| Crystal | Space group | System | Theory | Mean atomic volume [A^3/atom] |
|---|---|---|---|---|
| TiGaBr6 | R-3 | - | PET-OMat-S (machine-learned potential) | 28.3 |
| SrCu₆F₈ (strontium copper fluoride) | #148 | under biaxial strain of +0.75% in the (0001) plane | PBEsol | 12.3 |
| LiSeAsS | #8 | - | HSE06 | 20.4 |
| Na₂MgZrSeS₃ | #1 | - | HSE06 | 20.8 |